DFT results

Co5Cu (11-20) (P-6m2), 3.7 Å film
functional: PBEsol
E_vac − EF: 4.52 eV

HfGe (010) (Cmcm), 10.0 Å film
functional: r²SCAN+D3(BJ)+SOC
E_vac − EF: 3.78 eV

PdAgSn2 (10-10) (P-3m1), 10.8 Å film
functional: HSE03
E_vac − EF: 4.24 eV

Ti2AgAl3 (11-20) (P3m1), 8.7 Å film
functional: rMS-RPBEl
E_vac − EF: 3.60 eV

C14 Laves phase ScTc2 (P63/mmc), (10-10) surface, 13.5 Å film
functional: PBEsol
E_vac − EF: 3.74 eV

Co3CuAl4 (110) (P2/m), 6.9 Å film
functional: r2SCAN
E_vac − EF: 4.64 eV

RuFeIr3, (001)-cut slab, about 10 Å thick (on the ordered crystal's own axes), with Pt for the outermost Ir
functional: vdW-DF-C09
E_vac − EF: 5.32 eV

Ni8Cu (I4/mmm), (110) surface, 15.6 Å film
functional: PBEsol
E_vac − EF: 5.06 eV

V2MoAu (110) (P4/mmm), 4.4 Å film
functional: vdW-DF3-opt1
E_vac − EF: 4.76 eV

TiV5W6 (001) (Immm), 19.5 Å film
functional: rMS-RPBEl
E_vac − EF: 4.76 eV

SrPdP (11-20) (P-6m2), 6.1 Å film
functional: BLYP
E_vac − EF: 2.65 eV

Mg2LaY2 (Cmcm), (001) surface, 8.2 Å film
functional: vdW-DF-C09
E_vac − EF: 2.69 eV

Ba3Pd3Cu (001) (C2/m), 14.9 Å film
functional: r2SCAN
E_vac − EF: 2.45 eV

TiNb2Ru3 (10-10) (P-3m1), 7.6 Å film
functional: vdW-DF3-opt2
E_vac − EF: 4.15 eV

Sc4Ni2ZnGa (R-3m), (10-10) surface, 6.6 Å film
functional: HSE06
E_vac − EF: 3.31 eV

ZrCuGe (001) (P4/nmm), 6.7 Å film
functional: r2SCAN
E_vac − EF: 3.37 eV

La2GaAl2Ge (P-6m2), (11-20) surface, 8.6 Å film
functional: PBEsol
E_vac − EF: 3.86 eV

CrPt5 (010) (Cmmm), 11.7 Å film
functional: HISS
remark: doubtful
E_vac − EF: 5.52 eV

Zr3Co2Cu3 (10-10) (P-62m), 5.7 Å film
functional: LDA
E_vac − EF: 4.03 eV

Sc5SnTe5 (C2/m), (100) surface, 6.1 Å film
functional: HSE06
E_vac − EF: 4.01 eV

WVO4 (010) (Pbcn), 16.6 Å film
functional: WC
remark: not the ground state
E_vac − EF: 4.90 eV

Y4Ag2InGa (11-20) (R-3m), 12.8 Å film
functional: r²SCAN+D3(BJ)-ATM
E_vac − EF: 3.61 eV

CoGe2 (100) (C2/m), 14.4 Å film
functional: LDA
E_vac − EF: 4.52 eV

Au6Cu5 (001) (Immm), 17.8 Å film
functional: r2SCAN
E_vac − EF: 4.94 eV

RhPtGe2 (Pmn21), (100) surface, 9.1 Å film
functional: rev-vdW-DF2
E_vac − EF: 4.84 eV

Ca2LaCu4Ga2 (110) (C2/m), 7.8 Å film
functional: HSE12
E_vac − EF: 3.17 eV

Ti3TaMo8 (001) (Immm), 9.5 Å film
functional: HSE06
E_vac − EF: 4.02 eV

YPd2Ga (001) (Pnma), 8.3 Å film
functional: r²SCAN+SOC
E_vac − EF: 3.75 eV

Sc6PdSi2 (10-10) (P-62m), 18.9 Å film
functional: MS1
E_vac − EF: 2.80 eV

ZrMoN (100) (P4/nmm), 11.2 Å film
functional: HSE06
E_vac − EF: 3.11 eV

WRu3 (100) (I4/mmm), 5.7 Å film
functional: AM05
E_vac − EF: 4.41 eV

MoIr2Co (100) (I4/mmm), 7.6 Å film
functional: r²SCAN+rVV10
E_vac − EF: 5.07 eV